Computed values

We ran DFT-PBEsol on the (100) surface of In₅Sn₂Bi₄ (P2/m) (8.3 Å film) and found that its surface energy is 0.4 J/m².
We ran DFT-PBEsol on the (10-11) surface of Ru₄Ir (R-3m) (9.2 Å film) and found that its surface energy is 3.4 J/m².
We ran MACE-MPA-0 (machine-learned potential) on the (110) surface of Na₂HgSe₂ (I4/mmm) (9.0 Å film) and found that its surface energy is 0.2 J/m².
We ran hybrid DFT (HSE06) on the (100) surface of HfAsP (P4/nmm) (10.7 Å film) (remark: doubtful: it includes the strain energy of another functional's geometry) and found that its surface energy is 1.5 J/m².
We ran DFT (LDA) on the (010) surface of Ag₂Zn₂TeO₆ (C2/m) (13.8 Å film) (remark: doubtful: it includes the strain energy of another functional's geometry) and found that its surface energy is 0.8 J/m².
We ran hybrid DFT (HSE06) on the (11-20) surface of AuIn₂Sn₂Sb (R-3m) (5.4 Å film) (remark: doubtful: it includes the strain energy of another functional's geometry) and found that its surface energy is 0.3 J/m².
We ran PET-OMat-S (machine-learned potential) on the (10-10) surface of Mg₂PdGa₃ (P6₃/mmc) (9.0 Å film) and found that its surface energy is 0.5 J/m².
When the (101) surface of RhPt4Al5 (P4/m) (8.5 Å film) is calculated with DFT-PBEsol, the surface energy is 1.7 J/m².
When the (101) surface of Mg₄In₅Ga (P4/mmm) (12.8 Å film) is calculated with DFT-PBEsol (remark: doubtful: the cells may differ in a second way, such as a distortion that only some of them made, so their differences needn't come from the stated change), the surface energy is 0.7 J/m².
We ran rMS-RPBEl on the (010) surface of IrN2 (P21/c) (9.8 Å film) (remark: doubtful: it includes the strain energy of another functional's geometry) and found that its surface energy is 2.3 J/m².
We ran DFT (LDA) on the (100) surface of La₂OSe₂ (Cmc2₁) (6.2 Å film) (remark: doubtful: it includes the strain energy of another functional's geometry) and found that its surface energy is 1.0 J/m².
When the (010) surface of Ga₂AlP₃ (Cc) (17.3 Å film) is calculated with DFT-PBEsol, the surface energy is 1.0 J/m².
When the (11-20) surface of RbCdInCl6 (P312) (6.7 Å film) is calculated with N12 (remark: doubtful: it includes the strain energy of another functional's geometry), the surface energy is 0.1 J/m².
We ran hybrid DFT (HSE06) on the (10-10) surface of Zr2Fe3Si (P63/mmc) (4.3 Å film) (remark: doubtful: it includes the strain energy of another functional's geometry) and found that its surface energy is 2.2 J/m².
When the (101) surface of YGa6 (P4/nbm) (11.6 Å film) is calculated with mBEEF (remark: doubtful: it includes the strain energy of another functional's geometry), the surface energy is 0.9 J/m².
When the (0001) surface of TaRu3 (R-3m) (21.9 Å film) is calculated with hybrid DFT (HSE06) (remark: doubtful: it includes the strain energy of another functional's geometry), the surface energy is 2.4 J/m².
When the (001) surface of wolframite-type InVO₄ (9.8 Å film) is calculated with MACE-MPA-0 (machine-learned potential), the surface energy is 0.8 J/m².
When the (010) surface of Hf₂Se₃ (C2/c) (22.3 Å film) is calculated with DFT (LDA) (remark: doubtful: it includes the strain energy of another functional's geometry), the surface energy is 0.8 J/m².
We ran SevenNet-0 (machine-learned potential) on the (100) surface of CoAuCu4Sn6 (C2/m) (12.5 Å film) and found that its surface energy is 0.8 J/m².
We ran PET-OMAD-S (machine-learned potential) on the (110) surface of TiRh8 (I4/mmm) (17.1 Å film) and found that its surface energy is 2.3 J/m².
When the (100) surface of YSc₂Sb₃ (I4/mmm) (6.3 Å film) is calculated with SevenNet-0 (machine-learned potential), the surface energy is 1.0 J/m².
When the (10-10) surface of HfNb₂C₃ (P-3m1) (5.5 Å film) is calculated with MS-PBEl (remark: doubtful: it includes the strain energy of another functional's geometry), the surface energy is 3.6 J/m².
When the (100) surface of Sc₅Co₂In₄ (Pbam) (7.5 Å film) is calculated with SevenNet-l3i5 (machine-learned potential), the surface energy is 0.9 J/m².
When the (100) surface of HfSnSe₂Te₂ (C2/m) (18.6 Å film) is calculated with DFT-PBEsol, the surface energy is 0.1 J/m².